Compound & Space group & Method & Result \\
\hline
K$_{2}$SbCl$_{3}$F$_{2}$ & P2$_{1}$2$_{1}$2$_{1}$ & DFT-r2SCAN & hole mass parallel to the c-axis 1.8 m₀; hole effective mass along the b axis 4.0 m₀; m$_{h}$* along a 12 m₀ \\
TlRhCl$_{6}$ & C2 & r2SCAN+rVV10 & hole effective mass at 8° from the normal to the bc plane 1.2 m₀; effective hole mass along a direction tilted 8° from the c axis 1.9 m₀; hole effective mass along the b axis 32 m₀ \\
LiNi(CO$_{3}$)(SO$_{4}$) & P2$_{1}$ & r2SCAN+U & hole effective mass along the b axis 1.6 m₀; m$_{h}$* along a 14 m₀ \\
NpSe$_{2}$I$_{2}$ & C2/m & r2SCAN+rVV10 & hole effective mass along the b axis 2.4 m₀; effective hole mass along a direction tilted 2° from the c axis 4.8 m₀; hole effective mass at 2° from the normal to the bc plane 6.6 m₀ \\
ZnMo$_{2}$O$_{4}$ & P1 & r2SCAN+U & m$_{h}$* along a 9.8 m₀ \\
Ca$_{2}$YMoO$_{6}$ & C2/m & r2SCAN+U & hole effective mass along the b axis 5.0 m₀; effective hole mass along a direction tilted 4° from the c axis 5.8 m₀; hole effective mass at 4° from the normal to the bc plane 40 m₀ \\
Cs$_{2}$Cu$_{2}$Sb$_{2}$Se$_{5}$ & P$\bar{1}$ & r2SCAN+rVV10 & m$_{h}$* along a 0.48 m₀; effective hole mass along a direction tilted 5° from the c axis 28 m₀ \\
Ca$_{3}$GeBr$_{8}$ & R$\bar{3}$m & r2SCAN+rVV10 & basal-plane hole effective mass 1.5 m₀; hole mass parallel to the c-axis 2.9 m₀ \\
C$_{13}$H$_{18}$N$_{6}$O & P$\bar{1}$ & r2SCAN+rVV10 & hole mass 7° off the a-axis 5.0 m₀; m* of holes at 15° from the normal to (001) 15 m₀ \\
Na$_{2}$GdYO$_{4}$ & I$\bar{4}$m2 & DFT-r2SCAN & basal-plane hole effective mass 1.3 m₀; hole mass parallel to the c-axis 20 m₀ \\
K3USn2Te6 & C2/m & r2SCAN+rVV10 & m$_{h}$* along a 0.65 m₀; hole effective mass along the b axis 0.70 m₀ \\
AcBiCr$_{2}$O$_{6}$ & R3 & r2SCAN+U & basal-plane hole effective mass 3.5 m₀; hole mass parallel to the c-axis 5.0 m₀ \\